Simulation summary

cubic GaAs, Ga_As-N_As complex, charge -1, spin 1/2, about C1 symmetry, nucleus: Ga with 1 N at 2.07 Å, 1 Ga at 2.43 Å and 2 As at 2.56 to 2.59 Å, 2.43 Å from the atom with the most spin / PBEsol on HSE06 geometries (remark: the isotropic part lacks core polarization) / isotropic ⁶⁹Ga hyperfine coupling a: 68.1 MHz / axial ⁶⁹Ga hyperfine coupling b (A∥ = a + 2b): 8.44 MHz